First-principles data

[r2SCAN+U shifted to the HSE06 gap] Ca2AlTiO5 in Cc: long-wavelength index of refraction = 1.92, optical permittivity ε_opt = 3.68, refractive index at 589 nm = 2.04, double refraction at long wavelengths = 0.142, birefringence (λ = 589 nm) = 0.264, photon energy at which the direct absorption coefficient reaches 1 μm⁻¹ = 2.46 eV
[r2SCAN+U] MgMnSiO5 in P-1: average net Bader charge per Mg atom = 1.78 e, average net Bader charge per Mn atom = 2.08 e, average net Bader charge per Si atom = 3.31 e, average net Bader charge per O atom = -1.43 e
[r2SCAN] K2RaIrO4 in I-4m2: ab-plane effective electron mass = 4.0 m_e, electron mass parallel to the c-axis = 13 m_e
[r2SCAN+rVV10] C8H8N2O in P-1: average net Bader charge per C atom = 0.36 e, average net Bader charge per H atom = 0.13 e, average net Bader charge per O atom = -1.26 e, average net Bader charge per N atom = -1.33 e